- HfO2 (Pca21), C on O's site next to La on Hf's site, charge 0, spin 1/2, on the O site with 4 Hf at a mean 2.18 Å, about C1 symmetry, nucleus: Hf with 6 O at 2.05 to 2.17 Å and 1 C at 2.57 Å, 2.57 Å from the atom with the most spin: DD-PBE0 on HSE06 geometries (remark: the electron may be partly the host's own; the isotropic part lacks core polarization) A_iso(¹⁷⁷Hf) 55.1 MHz, dipolar ¹⁷⁷Hf hyperfine coupling constant T (A∥ = a_iso + 2T) 7.98 MHz